Computed values

Task: estimate the DFT-HSE06 result for Al substituting for W in Ba3W2O9 (R-3c) (1 in 4).
Answer: unit-cell parameter a 10.22 Å, c-axis lattice parameter 13.83 Å, mean dopant–neighbour distance over the 3 closest atoms 1.844 Å and relative change in volume per atom -0.642 %

Q: What does OFR2 give for Sb_Te (site 3 of 3) in trigonal Hf3ZrS5Te3 (P3m1) (1 in 12)?
A: The N(E) within ~0.4 eV of E_F is 0.215 states/eV per atom.

Task: estimate the SG4 result for neutral V_Y in tetragonal YRuIrSi2 (I-4m2) (25-atom cell).
Answer: N(E) within ~0.4 eV of E_F 0.413 states/eV per atom

Q: What does DSH give for S_O (site 2 of 4) in monoclinic Ti3SnO8 (P2) (1 in 16)?
A: The calculated widest gap in the density of states around E_F is 3.309 eV and the calculated highest occupied to lowest unoccupied eigenvalue gap is 3.309 eV.

Q: What does PET-OMAD-S (machine-learned potential) give for neutral N_i in orthorhombic Ti2NbAl9 (Immm) (36-atom cell, from the pure elements)?
A: The formation energy is -0.8 eV.

Task: estimate the rev-vdW-DF2 result for the (11-20) face of trigonal Hf3TiP4 (P3m1) (3.6 Å film).
Answer: N(E) within ~0.2 eV of E_F 0.454 states/eV per atom

Q: What does DFT-HSE06 give for cubic V4Co3Os (Im-3m)?
A: The total magnetic moment per atom is 0.9 μ_B/atom.

Q: What does vdW-DF-cx give for the (11-20) face of rhombohedral PdTe (R3m) (5.5 Å film) (remark: doubtful: it includes the strain energy of another functional's geometry)?
A: The surface formation energy is 0.7 J/m^2.

Task: estimate the DFT-PBEsol result for La_Sc in delafossite ScCuO2 (R-3m) (1 in 13).
Answer: ΔE_sub 1.3 eV

Q: What does MACE-MPA-0 (machine-learned potential) give for Bi_Te in orthorhombic MgTe (Imm2) (under +0.5% of biaxial strain in the (110) plane, 1 in 16)?
A: The ΔE_sub is 1.9 eV.

Q: What does HISS give for neutral V_C in hexagonal NbMo3C2N2 (P-6m2) (32-atom cell)?
A: The N(E) within ~0.4 eV of E_F is 0.223 states/eV per atom.

Q: What does DFT-HSE06 give for orthorhombic CsY2F7 (Cmmm)?
A: The calculated widest gap in the density of states around E_F is 8.816 eV and the calculated highest occupied to lowest unoccupied eigenvalue gap is 8.816 eV.